Simulation summary

r2SCAN+rVV10 predicts that Ta(NMe2)5 adsorbed on bare wurtzite ZnO(10-10) (coverage 0.54 per nm², intact) has a deformation energy of the surface of 1.26 eV, a deformation energy of the adsorbate of 2.78 eV, an interaction energy of the deformed adsorbate and surface of -6.56 eV and a nonlocal dispersion term of the adsorption energy of -1.13 eV. r2SCAN+rVV10 gives ZrCl4 adsorbed on AlN(10-10), with one F on each top Al and one H on each top N (coverage 1.08 per nm², intact) a deformation energy of the surface of 0.19 eV, a deformation energy of the adsorbate of 0.71 eV, an interaction energy of the deformed adsorbate and surface of -2.30 eV, a nonlocal dispersion term of the adsorption energy of -0.46 eV, a zero-point energy change on adsorption of 0.03 eV and a highest harmonic wavenumber of the adsorbate of 408 cm-1. r2SCAN+rVV10 predicts that B2H6 adsorbed on chlorinated monoclinic HfO2(-111), with 2.3 terminal Cl and 6.9 bridging Cl per nm² (coverage 0.76 per nm², intact) has a deformation energy of the surface of 0.00 eV, a deformation energy of the adsorbate of 0.00 eV, an interaction energy of the deformed adsorbate and surface of -0.23 eV and a nonlocal dispersion term of the adsorption energy of -0.16 eV. r2SCAN+rVV10 predicts that NH$_{2}$ adsorbate on GaN(0001) with H atop three out of four surface Ga atoms (0.95 intact molecules per nm²) (remark: the slab has an unscreened polarization field; at best metastable, as a reacted form is lower in r2SCAN+rVV10) has a deformation energy of the surface of 0.28 eV, a deformation energy of the adsorbate of 0.06 eV, an interaction energy of the deformed adsorbate and surface of -2.12 eV, a nonlocal dispersion term of the adsorption energy of -0.15 eV, a zero-point energy change on adsorption of 0.13 eV and a highest harmonic wavenumber of the adsorbate of 3555 cm-1. r2SCAN+rVV10 gives NF$_{3}$ adsorbed on fluorinated β-Ga$_{2}$O$_{3}$(010) with 2.9 terminal and 8.7 bridging F per nm² (0.73 intact molecules per nm²) (remark: the surface is metastable, as it has a lower form) a deformation energy of the surface of 0.11 eV, a deformation energy of the adsorbate of 0.05 eV, an interaction energy of the deformed adsorbate and surface of -0.71 eV, a nonlocal dispersion term of the adsorption energy of -0.19 eV, a zero-point energy change on adsorption of 0.06 eV and a highest harmonic wavenumber of the adsorbate of 1099 cm-1. r2SCAN+rVV10 predicts that H$_{2}$O$_{2}$ adsorbed at the a-Al$_{2}$O$_{3}$ surface with an F density of 7.2 per nm² (0.90 intact molecules per nm²) (remark: one small patch, and a learned potential made the glass; the surface is metastable, as it has a lower form; a bond of the surface opens) has a deformation energy of the surface of 0.49 eV, a deformation energy of the adsorbate of 0.05 eV, an interaction energy of the deformed adsorbate and surface of -1.89 eV, a nonlocal dispersion term of the adsorption energy of -0.13 eV, a zero-point energy change on adsorption of 0.09 eV and a highest harmonic wavenumber of the adsorbate of 3738 cm-1. r2SCAN+rVV10 predicts that CpHf(NMe2)3 adsorbed on clean Pd(111) (0.95 intact molecules per nm²) has a deformation energy of the surface of 0.39 eV, a deformation energy of the adsorbate of 1.60 eV, an interaction energy of the deformed adsorbate and surface of -4.93 eV and a nonlocal dispersion term of the adsorption energy of -1.46 eV. r2SCAN+rVV10 predicts that ZrCp(NMe2)3 adsorbed on Si0.5Ge0.5(100), with OH on each dimer's Si and H on its Ge, on alternate sides of the row (0.82 intact molecules per nm²) (remark: one random arrangement of the alloy; at best metastable, as a reacted form is lower in r2SCAN+rVV10) has a deformation energy of the surface of 2.25 eV, a deformation energy of the adsorbate of 1.23 eV, an interaction energy of the deformed adsorbate and surface of -4.53 eV and a nonlocal dispersion term of the adsorption energy of -0.84 eV. r2SCAN+rVV10 predicts that acetic acid adsorbed on α-cristobalite SiO2(101) with 4.9 OCH3 per nm² (coverage 0.61 per nm², intact) (remark: distant slab atoms move, so it may depend on the cell's size) has a deformation energy of the surface of 0.12 eV, a deformation energy of the adsorbate of 0.03 eV, an interaction energy of the deformed adsorbate and surface of -0.77 eV and a nonlocal dispersion term of the adsorption energy of -0.29 eV. r2SCAN+rVV10 predicts that CF$_{4}$ adsorbed on germanium (100)-(2×1) with one OH and one H on every dimer, the OH groups lined up on the same side of the row (0.78 intact molecules per nm²) has a deformation energy of the surface of 0.01 eV, a deformation energy of the adsorbate of 0.00 eV, an interaction energy of the deformed adsorbate and surface of -0.28 eV, a nonlocal dispersion term of the adsorption energy of -0.18 eV, a zero-point energy change on adsorption of 0.02 eV and a highest harmonic wavenumber of the adsorbate of 1246 cm-1.